DFT results

Compound  Symmetry  lab value  Theory  Bulk modulus B [GPa]
face-centered cubic gold  -  bulk modulus = 166 GPa (298 K)  DFT (PBE)  138
cubic perovskite YPd3B  -  -  DFT (PBEsol)  161
Mg3CuO4  Cm  -  MACE-MPA-0 (machine-learned potential)  129
calcite-type gallium orthoborate  #167  -  r2SCAN meta-GGA  215
CdHg2SeTe2  #156  -  DFT (PBE)  36
WNb  #65  -  MACE-MPA-0 (machine-learned potential)  280
zinc silicon nitride  #160  -  DFT-LDA  199
Ba2LaAsO6  #225  -  SevenNet-0 (machine-learned potential)  130